| crystal | symmetry | case | method | remark | result |
|---|---|---|---|---|---|
| hcp lead | - | - | r²SCAN | not checked against measurements; the lattice has imaginary phonons at 295 K in one or more functionals | S_F,open/S_F,total 61 %; closed hole pockets, proportion of FS area 38 % |
| Li2AgSn | F-43m | - | r²SCAN | not checked against measurements | S_F,open/S_F,total 92 %; closed hole pockets, proportion of FS area 8 % |
| hexagonal Li2Pt | P6/mmm | - | r²SCAN | not checked against measurements; the lattice has imaginary phonons at 295 K in one or more functionals | S_F,open/S_F,total 95 %; closed electron pocket share of the Fermi surface area 5 % |
| cubic LiCu2Si | Fm-3m | - | r²SCAN | not checked against measurements | S_F,open/S_F,total 92 %; closed hole pockets, proportion of FS area 8 % |
| Ti3B4 | Immm | - | r²SCAN | not checked against measurements | S_F,open/S_F,total 88 %; closed hole pockets, proportion of FS area 9 %; closed electron pocket share of the Fermi surface area 3 % |
| hexagonal ZrCo3B2 | P6/mmm | - | r²SCAN | not checked against measurements; the lattice has imaginary phonons at 295 K in one or more functionals | S_F,open/S_F,total 82 %; closed electron pocket share of the Fermi surface area 10 %; closed hole pockets, proportion of FS area 7 % |
| L21 Cu2TiAl | - | - | r²SCAN | not checked against measurements | S_F,open/S_F,total 100 % |
| CaRh2Ge2 | I4/mmm | - | r²SCAN | not checked against measurements | closed hole pockets, proportion of FS area 53 %; S_F,open/S_F,total 47 % |
| YRu2Si2 | I4/mmm | - | r²SCAN | not checked against measurements | closed hole pockets, proportion of FS area 78 %; S_F,open/S_F,total 22 % |
| rock-salt tin monophosphide | Fm-3m | - | r²SCAN | not checked against measurements | closed electron pocket share of the Fermi surface area 100 % |
| MoNi3 | Pmmn | with the a axis shorter than b | r²SCAN | not checked against measurements | S_F,open/S_F,total 100 % |
| L21 ScNi2In | - | - | r²SCAN | not checked against measurements | S_F,open/S_F,total 97 %; closed hole pockets, proportion of FS area 3 % |
| β-MgPd3 | Pm-3m | - | r²SCAN | not checked against measurements | closed hole pockets, proportion of FS area 44 %; closed electron pocket share of the Fermi surface area 56 % |
| rock-salt titanium carbide | - | - | r²SCAN | not checked against measurements | closed electron pocket share of the Fermi surface area 59 %; closed hole pockets, proportion of FS area 40 % |
| half-Heusler NiZnSb | - | - | r²SCAN | not checked against measurements | S_F,open/S_F,total 90 %; closed hole pockets, proportion of FS area 10 % |
| FeSi-type PtAl | - | - | r²SCAN | not checked against measurements | closed electron pocket share of the Fermi surface area 39 %; closed hole pockets, proportion of FS area 60 % |
| cubic LiRhAl2 | Fm-3m | - | r²SCAN | not checked against measurements | S_F,open/S_F,total 86 %; closed hole pockets, proportion of FS area 14 % |
| L12 Al3Zr | Pm-3m | - | r²SCAN | not checked against measurements | closed electron pocket share of the Fermi surface area 93 %; closed hole pockets, proportion of FS area 7 % |
| rhombohedral Ca2Pd3Ge | R-3m | - | r²SCAN | not checked against measurements | closed hole pockets, proportion of FS area 40 %; closed electron pocket share of the Fermi surface area 60 % |
| rock-salt NbC | Fm-3m | - | r²SCAN | not checked against measurements | S_F,open/S_F,total 87 %; closed electron pocket share of the Fermi surface area 13 % |
| orthorhombic TiNi2Cu | Pmmn | axes labelled so that a is shorter than b | r²SCAN | not checked against measurements | S_F,open/S_F,total 83 %; closed electron pocket share of the Fermi surface area 11 %; closed hole pockets, proportion of FS area 6 % |
| tetragonal YAu2Si2 | I4/mmm | - | r²SCAN | not checked against measurements | S_F,open/S_F,total 100 % |
| ZrBe2 | P6/mmm | - | r²SCAN | not checked against measurements; the lattice has imaginary phonons at 295 K in one or more functionals | S_F,open/S_F,total 85 %; closed hole pockets, proportion of FS area 15 % |
| hexagonal lithium monoboride | P6_3/mmc | - | r²SCAN | not checked against measurements; the lattice has imaginary phonons at 295 K in one or more functionals | S_F,open/S_F,total 66 %; closed hole pockets, proportion of FS area 34 % |
| YCu2Si2 | I4/mmm | - | r²SCAN | not checked against measurements | S_F,open/S_F,total 100 % |
| PdCd | P4/mmm | - | r²SCAN | not checked against measurements | S_F,open/S_F,total 100 % |
| tetragonal Pt5AgSi | P4/mmm | - | r²SCAN | not checked against measurements | S_F,open/S_F,total 67 %; closed electron pocket share of the Fermi surface area 24 %; closed hole pockets, proportion of FS area 7 % |
| hexagonal Ta3AlC2 | P6_3/mmc | - | r²SCAN | not checked against measurements | closed hole pockets, proportion of FS area 47 %; closed electron pocket share of the Fermi surface area 52 % |
| tetragonal YCo2B2 | I4/mmm | - | r²SCAN | not checked against measurements | closed hole pockets, proportion of FS area 90 %; closed electron pocket share of the Fermi surface area 10 % |
| hexagonal LuCd2 | P6/mmm | - | r²SCAN | not checked against measurements; the lattice has imaginary phonons at 295 K in one or more functionals | S_F,open/S_F,total 90 %; closed hole pockets, proportion of FS area 9 % |
| tetragonal LaOs2Si2 | I4/mmm | - | r²SCAN | not checked against measurements | closed hole pockets, proportion of FS area 91 %; closed electron pocket share of the Fermi surface area 9 % |
| tetragonal ZrCo2Si2 | I4/mmm | - | r²SCAN | not checked against measurements | closed electron pocket share of the Fermi surface area 51 %; closed hole pockets, proportion of FS area 49 % |